optB88-vdW//rev-vdW-DF2 gives the reaction ZrBr4* + Si* → ZrBr3* + SiBr* on Si-terminated ZrSi2(021) (axes c < a < b) (remark: this method puts whole depositions too far uphill) a ΔEr (each adsorbed species calculated separately) of -0.28 eV.

rev-vdW-DF2 predicts that the loss of one N atom from adsorbed N2O to the Mo(110) surface, leaving NO* and N*, at a CH2CHCH2 precoverage of 2.7 per nm² (in-plane cell area 1.12 nm²) (remark: not checked against measurements; an adsorbed state may be short-lived; it may split as it lands) has a ΔEr (each adsorbed species calculated separately) of -1.79 eV.

optB88-vdW//rev-vdW-DF2 gives the reaction Zr(CH3C(CH2)CH3)Cp2Cl* → ZrCp2Cl* + CH3C(CH2)CH3* on Al-terminated D023-ZrAl3(110) (remark: this method puts whole depositions too far uphill) a ΔEr (each adsorbed species calculated separately) of -0.65 eV.

RPBE//rev-vdW-DF2 predicts that the reaction AlH(CH3)2Cl* + NiCl* → Al(CH3)2Cl* + NiHCl* on Al-terminated Ni2Al3(10-11) (remark: this method puts whole depositions too far uphill) has a ΔEr (each adsorbed species calculated separately) of 0.13 eV.